Compound  Symmetry  Theory  Remark  CBM effective mass [m0]
In2 N4 Sc1 Y1  C2/m, monoclinic  DFT-PBEsol  doubtful  0.21
CsAuHgTe2  Cmme  DFT-r2SCAN  -  0.48
Ba1 Ni2 O8 Sr5  C2, monoclinic  DFT-r2SCAN  doubtful  2.68
Mg1 S1 Se7 Zn7  P3m1, trigonal  WC  -  0.12
Cl2 Cu2 I2 Zn1  Cmm2, orthorhombic  LDA (VWN)  -  0.24
Ga1 I1 O6 Si1  P312, trigonal  r²SCAN+rVV10  -  0.51
Be1 Cd1 S1 Se1  Pmm2, orthorhombic  DFT-PBEsol  -  0.18
Al1 B1 P2  P-4m2, tetragonal  DFT-r2SCAN  -  0.44